First-principles data

crystal & case & theory & remark & result \\
\hline
adsorbed S atom on the Pd(100) surface & S coverage 1.6 atoms/nm², lowest-energy site & BEEF-vdW on rescaled rev-vdW-DF2 geometries & the same calculation in rev-vdW-DF2 missed its lab check on pure metals & E$_{ads}$(S) vs. H$_{2}$S(g) − H$_{2}$(g) (exothermic if < 0) -2.06 eV \\
β phase of the c(4×4) reconstruction of clean AlAs(001) & reaction As4(g) → As4* (adsorption of a growth species), in-plane supercell area of 1.28 nm² & rev-vdW-DF2//r2SCAN+rVV10 & not checked against measurements & binding energy of the adsorbate (negative if bound) -0.53 eV \\
one Ar atom on free-standing monolayer 1H-MoSe2 with one Se vacancy in the upper face & - & rev-vdW-DF2 on r2SCAN+rVV10 geometries & r2SCAN+rVV10 missed its lab check on the few such cases measured & physisorption energy on the upper side, negative if bound -0.135 eV; adsorption energy (in its physisorption well on the way out below, negative if bound) -0.085 eV \\